Calculated properties

formula  case  theory  remark  ¹⁷O quadrupolar coupling constant C_Q [MHz]  electric-field-gradient (EFG) asymmetry η
low-density non-crystalline InGaZnO4 (mass density 5.53 g/cm³)  O atom (bonded to 1 In and 2 Ga; 2.90 Å from the defect) at an O vacancy holding one H (charge -1; as H on metal; the missing O was bonded to 3 In and 1 Ga; nearest metals Ga at 1.9 Å, In at 2.6 Å, In at 2.7 Å, In at 3.1 Å and Ga at 3.2 Å)  r²SCAN  such values missed their lab check; a learned potential made the glass; metals trap two of the electrons, and in HSE06 such forms are almost never as stable as charge +1; includes a lasting rearrangement of the glass  4.09  0.13